DFT results

alpha-cristobalite SiO2 (101) surface, single silanol coverage 4.9 /nm², reaction O-Sn(NMe2)3* + O3 → O-Sn(NMe2)2(NMeCH2-OOOH)* (oxidant's insertion; following O-H* + Sn(NMe2)4 → O-Sn(NMe2)3* + HNMe2; the grafted Sn is bonded to one O of the surface), periodic surface cell, 1.63 nm²; r2SCAN+rVV10 (remark: not checked against measurements; a higher saddle may lie on the way; a lower path may exist; an electron probably moves on adsorption; one determinant describes ozone poorly; the surface has already gained unpaired spins); activation barrier relative to the adsorbed state: 0.75 eV; effective energy barrier (largest climb from any state to any later state on the path): 0.75 eV